Simulation summary

Crystal, Symmetry, Case, Functional, Work function φ [eV]
Y₂PTe(112̄0) slab, R3̄m, 4.1 Å thick film, r2SCAN+SOC, 2.95
LaAu₂, -, "(110)-oriented film, ~8 Å thick", BLYP, 2.82